{"formula": "CsNaSnSe3", "sg": "Cmcm", "xc": "HSE", "computed VBM–CBM gap [eV]": 1.40}
{"formula": "La2ZrSeS4", "sg": "Pbam", "xc": "HSE", "computed VBM–CBM gap [eV]": 0.68}
{"formula": "BaCuScTe3", "sg": "Cmcm", "xc": "HSE", "computed VBM–CBM gap [eV]": 0.85}
{"formula": "Pd8As", "sg": "Cmmm", "xc": "GGA-PBE", "computed VBM–CBM gap [eV]": 0.00}